Simulation summary

| formula | symmetry | method | result |
|---|---|---|---|
| PuUK2N4 | P2/m, no. 10 | r²SCAN | average volume per atom 17.1 Å^3/atom |
| PtGe2Te2S2 | C2/m, no. 12 | r²SCAN with spin–orbit coupling | valence-band spin splitting 0.00 meV; valence-band spin-splitting strength α_v 0.00 eV Å; conduction-band spin splitting Δ_c 0.00 meV; linear spin-splitting coefficient of the conduction band 0.00 eV Å |